DFT results

crystal & space group & case & theory & result & expt. \\
\hline
CeNiSb & #216 & - & r2SCAN & volume 23.0 Å³ per atom & - \\
Cu2MgSiTe3S & Cm & - & HSE06 & formation energy from the elements -0.50 eV/atom & - \\
CsPOS2 & Immm & - & r2SCAN+rVV10 & volume 28.6 Å³ per atom & - \\
CaCuAs & P63/mmc & (10-13) surface & r2SCAN+rVV10 & surface formation energy 1.18 J m⁻² & - \\
K2NiF4-type Ba$_2$RuO$_4$ & #139 & j: 0.2, double counting: following, bands: pbesol, kelvin: 600 & PBEsol+DMFT at 600 K with J = 0.2 eV, paramagnetic & paramagnetic DMFT band gap 0.0 eV; DMFT mass renormalization 1.49; γ per formula unit (DMFT) 15.1 mJ/(mol K²); largest long-lived local moment along one axis in paramagnetic DMFT 0.52 μ_B; max. local √⟨m_z²⟩ (DMFT) 1.54 μ_B & - \\
Ba$_3$NiO$_4$ & #148 & - & r2SCAN+U & volume 18.5 Å³ per atom & - \\
LaGe & #63 & (010) surface & r2SCAN & WF 1.99 eV & - \\
rock-salt ZrC & #225 & - & r2SCAN & shear elastic modulus 171.7 GPa; Young's modulus E 413 GPa & shear modulus 170 GPa (cubic, polycrystal, 293 K), Young's modulus 407 GPa (single crystal) \\